Crystal	Symmetry	Method	Result
ZrNi4In	F-43m	r²SCAN	ωp 3.13 eV; rms electron group velocity at EF 2.55 ×10⁵ m/s; product of electrical resistivity ρ and carrier mean free path λ 14.0 ×10⁻¹⁶ Ω m²; current spin polarisation P 13 %
SbCl3F2	I4, No. 79	r2SCAN+rVV10	electric field gradient (EFG) Vzz at antimony nuclei -13.7 ×10²¹ V/m²; Sb-site field-gradient asymmetry parameter 0.93; magnitude of the Sb quadrupole coupling constant 179 MHz; position of the highest-frequency peak in the antimony NQR spectrum 48.0 MHz
CrTl2O4	Pnma, No. 62	r²SCAN	average partial charge on thallium by Bader partitioning 0.85 e; average partial charge on chromium by Bader partitioning 2.15 e; average partial charge on oxygen by Bader partitioning -0.96 e
Ag5Cu3(PO4)4	C2/c	r²SCAN	V/N 12 Å^3/atom